CaPbO3 [P-1] was studied in HSE, where its theoretical energy gap equals 1.60 eV.

In<sub>24</sub>IrSi<sub>23</sub>O<sub>72</sub> [C2] was studied in HSE, where its theoretical energy gap equals 1.96 eV.

Zn<sub>4</sub>MnTe<sub>4</sub>Se [I-4] was studied in HSE, where its theoretical energy gap equals 2.44 eV.

MgHfN<sub>2</sub> [I4<sub>1</sub>/amd] was studied in HSE, where its theoretical energy gap equals 1.79 eV.

ThCr2Si2-type SrPd<sub>2</sub>Sb<sub>2</sub> was studied in HSE06 with spin-orbit coupling, where its theoretical energy gap equals 0.00 eV. In the lab, it shows a band gap of 0 eV (ThCr2Si2 type, a metal, no gap).

Within r2SCANh, HfZr<sub>5</sub>N<sub>5</sub> [C2/m] is found to have a theoretical energy gap of 0.00 eV.

Within r2SCAN+rVV10, PbGe<sub>3</sub>Se<sub>4</sub> [Pmc2<sub>1</sub>] is found to have a theoretical energy gap of 1.10 eV.

CaGa<sub>2</sub>P<sub>2</sub> [P6<sub>3</sub>/mmc] was studied in G0W0 with spin-orbit coupling, where its theoretical energy gap equals 1.01 eV.

Na<sub>2</sub>TiO<sub>3</sub> [C2/c] was studied in HSE, where its theoretical energy gap equals 4.99 eV.

Within G0W0 with spin-orbit coupling, ZnAlAsSe [R3m] is found to have a theoretical energy gap of 2.75 eV.

Zr11VO24 [P1] was studied in HSE, where its theoretical energy gap equals 3.43 eV.

Within HSE, AuAl35N36 [P3m1] is found to have a theoretical energy gap of 0.00 eV.